| formula | space group | system | functional | cell volume per atom [Å^3/atom] |
|---|---|---|---|---|
| monoclinic WHfO5 | Cm | under biaxial strain of +1% in the (100) plane | GGA-PBEsol | 14 |